First-principles data

r²SCAN run on Li14Mg4Cd2ZnSi7Te28 [Cm], (001) surface finished: E_surf = 0.21 J/m^2
r²SCAN run on Cr2GdSbO6 [Pc] finished: magnetic moment = 0.70 μB per atom
r²SCAN run on Pd3LiH4(101) [I4/mmm] finished: E_surf = 0.84 J/m^2
r²SCAN run on RbAsP2O7 [P-1] finished: computed E_gap = 5.39 eV